Compound & Case & Functional & Remark & Result \\
\hline
gas-phase reaction Se(OtBu)2 → Se(OH)(OtBu) + Me2C=CH2 & - & ωB97M-V//PBE0-D3(BJ) & not checked against measurements & reaction enthalpy at 298 K 72.9 kJ/mol; Gibbs energy of reaction at 298 K and 1 bar 15 kJ/mol; Gibbs energy of reaction at 500 K and 1 bar -27 kJ/mol; Gibbs energy of reaction at 700 K and 1 bar -68 kJ/mol \\
gaseous GeOBr2 & name: dibromooxogermanium & CCSD(T)//ωB97X-D3(BJ) & not checked against measurements & adiabatic ionization energy 10.18 eV; vertical electron affinity 1.23 eV; adiabatic electron affinity 2.55 eV; anion vertical detachment energy 3.55 eV \\
5-layer stack of BN in Ab Bc Cb Bc Ca stacking & sites lettered from the bottom, anions in capitals & optB86b-vdW & not checked against measurements & mean electrostatic potential at layer 2's atoms minus layer 1's (from the bottom) 161.1 mV; mean electrostatic potential at layer 3's atoms minus layer 2's (from the bottom) 5.9 mV; mean electrostatic potential at layer 4's atoms minus layer 3's (from the bottom) 1.2 mV; mean electrostatic potential at layer 5's atoms minus layer 4's (from the bottom) 114.4 mV \\
(Sc, F)-codoped HfO$_{2}$ in the antipolar Pbca structure (12.5% cation and 6.25% anion substitution, respectively) & stress-free, one quasi-random Hf28Sc4O60F4 cell & DFT (LDA) & not checked against measurements & shortest edge of the pseudocubic cell 4.948 Å; middle edge of the pseudocubic cell 5.012 Å; longest edge of the pseudocubic cell 5.169 Å \\